Calculated properties

- Cd2Mg2S3Te [P3m1]: PET-OMat-S (machine-learned potential) volume per atom 27.0 Å3/atom
- rhombohedral ordered In0.5Ga0.5Bi [R3m, No. 160]: LAK DOS within ~0.2 eV of E_F 0.113 states/eV per atom
- monoclinic Ge8Si7C [Cm, No. 8], under an applied pressure of 2 GPa: MS2 DOS within ~0.4 eV of E_F 0.049 states/eV per atom
- hexagonal Ga3N2As [P6_3mc, No. 186], at the lattice parameters of Ga3N2P: DFT-PBEsol avg. NN distance r_NN 2.002 Å, mean As-site bond distance (CN = 4) 2.316 Å
- tetragonal HfZrGe2O8 [I-4m2, No. 119]: DFT-PBEsol C13 142.7 GPa, C33 449.3 GPa, C44 88.97 GPa, Hill-averaged Poisson ratio 0.317, polycrystalline longitudinal sound velocity 7.127 km/s, S-wave velocity of the polycrystalline material 3.692 km/s
- hexagonal Co3Ni [P6_3/mmc, No. 194]: DFT-PBEsol DOS within ~0.2 eV of E_F 0.677 states/eV per atom, spin polarisation near the Fermi level -53.36 %, max. atomic spin moment m_s 1.615 Bohr magnetons, energy difference ΔE with respect to the P2/m phase -14.23 meV per atom
- rhombohedral B13C2, under biaxial strain of -1.5% in the (10-10) plane: DFT-PBE volume per atom 7.3 Å3/atom
- tetragonal V2H [I4_1/amd, No. 141]: DFT-PBEsol DOS within ~0.4 eV of E_F 0.713 states/eV per atom
- orthorhombic ZrPtSi2 [Pmc2_1, No. 26], uniaxial strain ∥ [010]: +2%: rSCAN DOS within ~0.2 eV of E_F 0.450 states/eV per atom, strain energy per atom 3.748 meV per atom, σ (uniaxial, tension positive) 3.650 GPa
- cubic Cd4N [Pm-3m, No. 221]: r²SCAN+rVV10 volume per atom 19.3 Å3/atom
- trigonal CdBi4Te7 [P-3m1, No. 164]: HSE06@PBE calculated lowest direct band-gap energy E_dir 0.638 eV
- tetragonal PdAuAg6 [P4/mmm, No. 123], uniaxial strain ∥ [001]: -2%: DFT (r2SCAN) volume per atom 16.9 Å3/atom
- hexagonal Pd2Si [P-62m, No. 189], uniaxial strain ∥ [1-100]: +2.4%: LAK DOS within ~0.2 eV of E_F 0.215 states/eV per atom, strain energy per atom 1.807 meV per atom, σ (uniaxial, tension positive) 1.850 GPa
- hexagonal close-packed Cd: AM05 lowest zone-centre optic mode frequency (negative when imaginary) 56.94 cm^-1
- orthorhombic HAlO2 [Pmmn, No. 59]: PBE0 calculated lowest direct band-gap energy E_dir 7.613 eV
- Ca3CdCu2O6 [P2/m]: DFT (r2SCAN) volume per atom 12.5 Å3/atom